DFT results

At the r2SCAN level, La$_{2}$Co$_{3}$NiAs$_{4}$ (space group P$\bar{4}$m2) shows an average Bader charge of La of 1.54 e, an average Bader charge of Co of -0.07 e, an average Bader charge of Ni of -0.11 e and an average Bader charge of As of -0.69 e. According to r²SCAN+rVV10, Ge(SO$_{4}$)$_{2}$·2H$_{2}$O (space group P2$_{1}$/c) has an average Bader charge of Ge of 2.67 e, an average Bader charge of H of 0.68 e, an average Bader charge of S of 4.08 e and an average Bader charge of O of -1.36 e. According to r2SCAN, SrPt$_{4}$Si$_{12}$ (space group Im$\bar{3}$) has an average Bader charge of Sr of 1.41 e, an average Bader charge of Pt of -1.71 e and an average Bader charge of Si of 0.45 e. According to r2SCAN, TiPtAl (space group P$\bar{6}$2m) has an average Bader charge of Ti of 1.52 e, an average Bader charge of Pt of -3.29 e and an average Bader charge of Al of 1.77 e. According to r²SCAN+U, Mn5SnO8 (space group C2) has an average Bader charge of Mn of 1.64 e, an average Bader charge of Sn of 2.36 e and an average Bader charge of O of -1.32 e. At the r2SCAN level, Ca$_{2}$NiCu (space group Amm2) shows an average Bader charge of Ca of 1.29 e, an average Bader charge of Ni of -1.37 e and an average Bader charge of Cu of -1.21 e. At the r2SCAN level, SrNi$_{2}$BiSb (space group P2$_{1}$/m) shows an average Bader charge of Sr of 1.39 e, an average Bader charge of Ni of -0.34 e, an average Bader charge of Bi of -0.21 e and an average Bader charge of Sb of -0.51 e. At the r2SCAN level, AcSnSbO$_{6}$ (space group P$\bar{3}$1c) shows an average Bader charge of Ac of 2.43 e, an average Bader charge of Sn of 2.56 e, an average Bader charge of Sb of 3.05 e and an average Bader charge of O of -1.34 e. At the r2SCAN level, Ce$_{2}$PH$_{2}$Cl (space group P$\bar{3}$m1) shows an average Bader charge of Ce of 1.77 e, an average Bader charge of P of -1.53 e, an average Bader charge of H of -0.61 e and an average Bader charge of Cl of -0.79 e. According to r2SCAN, ZrTi$_{3}$ (space group Pmm2) has an average Bader charge of Zr of -0.28 e and an average Bader charge of Ti of 0.09 e. According to r2SCAN, Sc$_{3}$IrC$_{4}$ (space group Immm) has an average Bader charge of Sc of 1.69 e, an average Bader charge of Ir of -0.28 e and an average Bader charge of C of -1.20 e. According to r2SCAN, NbIr (space group P4/mmm) has an average Bader charge of Nb of 1.23 e and an average Bader charge of Ir of -1.23 e. At the r²SCAN+rVV10 level, Ga$_{2}$Te$_{2}$ICl (space group Cm) shows an average Bader charge of Ga of 0.90 e, an average Bader charge of Te of -0.41 e, an average Bader charge of I of -0.37 e and an average Bader charge of Cl of -0.60 e. At the r2SCAN level, CaNb(BO$_{3}$)$_{2}$ (space group R$\bar{3}$) shows an average Bader charge of Ca of 1.66 e, an average Bader charge of Nb of 2.59 e, an average Bader charge of B of 2.42 e and an average Bader charge of O of -1.51 e. According to r²SCAN+rVV10, RbBeTiSe$_{3}$ (space group P2$_{1}$/m) has an average Bader charge of Rb of 0.81 e, an average Bader charge of Be of 1.64 e, an average Bader charge of Ti of 1.61 e and an average Bader charge of Se of -1.35 e. At the r2SCAN level, Ti$_{2}$Ta$_{2}$Co (space group I4/mmm) shows an average Bader charge of Ti of 1.10 e, an average Bader charge of Ta of -0.43 e and an average Bader charge of Co of -1.33 e. According to r2SCAN, RbZn$_{13}$ (space group Fm$\bar{3}$c) has an average Bader charge of Rb of 0.69 e and an average Bader charge of Zn of -0.05 e. At the r2SCAN level, ScPd$_{2}$Si$_{2}$ (space group Cmc2$_{1}$) shows an average Bader charge of Sc of 1.63 e, an average Bader charge of Pd of -0.88 e and an average Bader charge of Si of 0.07 e. At the r2SCAN level, Nb$_{3}$VMn$_{4}$ (space group P4/mmm) shows an average Bader charge of Nb of 0.62 e, an average Bader charge of V of 0.56 e and an average Bader charge of Mn of -0.60 e. According to r2SCAN, Pb$_{6}$(Te$_{2}$O$_{6}$)(TeO$_{3}$)$_{2}$Br$_{4}$ (space group C2/m) has an average Bader charge of Pb of 1.43 e, an average Bader charge of Te of 2.28 e, an average Bader charge of Br of -0.71 e and an average Bader charge of O of -1.24 e. At the r²SCAN+rVV10 level, Pa$_{6}$P$_{2}$Te$_{3}$S (space group C2/m) shows an average Bader charge of Pa of 1.55 e, an average Bader charge of P of -1.93 e, an average Bader charge of Te of -1.22 e and an average Bader charge of S of -1.77 e. At the r2SCAN level, ThCr2Si2-type BaZn$_{2}$P$_{2}$ shows an average Bader charge of Ba of 1.40 e, an average Bader charge of Zn of 0.61 e and an average Bader charge of P of -1.31 e. At the r2SCAN level, La$_{3}$MgCu$_{3}$ (space group Cmcm) shows an average Bader charge of La of 1.05 e, an average Bader charge of Mg of 0.88 e and an average Bader charge of Cu of -1.35 e. At the r2SCAN level, ScCo$_{2}$As$_{2}$ (space group P4/nmm) shows an average Bader charge of Sc of 1.62 e, an average Bader charge of Co of -0.21 e and an average Bader charge of As of -0.61 e.